DFT results

Crystal	Symmetry	System	Method	Remark	Result
Mn<sub>2</sub>Co<sub>3</sub>Ge	P-3m1, No. 164	-	HSE06 hybrid DFT	-	net magnetization 1.8 μB per atom
W<sub>2</sub>Co<sub>3</sub>Ni<sub>3</sub>	R32, No. 155	-	DFT (PBEsol)	-	volume 12 Å3/atom
ZrRu3C	Pm-3m	Na substituting for Zr, 1 in 8	PET-OMat-S (machine-learned potential)	-	substitution energy E<sub>sub</sub> 3.3 eV
Ru<sub>3</sub>Co<sub>2</sub>(10-10) surface	P-3m1, No. 164	film thickness 6.8 Å	DFT (PBEsol)	-	N(E) within ~0.2 eV of E<sub>F</sub> 1.397 states/eV per atom; spin polarisation near the Fermi level -11.44 %; largest on-site spin moment 1.673 μB
HfSn<sub>3</sub>O<sub>8</sub>	Immm, No. 71	neutral H in an interstitial position, vs. pure elements, 24 atoms/cell	HSE06 hybrid DFT	doubtful: it includes the strain energy of another functional's geometry	formation enthalpy 1.7 eV
TaFe<sub>4</sub>Cd	F-43m, No. 216	-	DFT (PBEsol)	-	N(E) within ~0.4 eV of E<sub>F</sub> 0.802 states/eV per atom; spin polarisation near the Fermi level -6.88 %; largest on-site spin moment 1.659 μB
Ag<sub>9</sub>Zn<sub>2</sub>Al	P4/mmm, No. 123	neutral Ag vacancy defect (site 3 of 4), vs. pure elements, 24 atoms/cell	r2SCAN meta-GGA	-	formation enthalpy 0.7 eV
YInO<sub>3</sub>(0 0 1) surface	Pnma, No. 62	film thickness 5.5 Å	HISS	-	theoretical direct gap E<sub>g</sub>,dir 4.087 eV